Simulation summary

Crystal & Symmetry & System & Theory & Remark & Result \\
\hline
Na4WO5 & P21/c & - & DFT (r2SCAN) & - & bulk modulus B_0 69 GPa \\
trigonal Bi2In2Te5 & P-3m1 & - & hybrid DFT (HSE06) & - & theoretical minimum direct band gap 0.61 eV \\
rhombohedral Cu5Al9TiS20 & R-3m & wavelength: 555, thickness: 200 & r2SCAN, for the best-conducting or the mean polarisation & above a zero of ε1 at 1.35 eV that is too damped to count & energy of the first plasmon for the polarisation of highest conductivity or averaged over polarisations 20.01 eV \\
hexagonal WMoS4 & P-6 & - & r2SCAN+rVV10 & - & volume 18.9 Å³/atom \\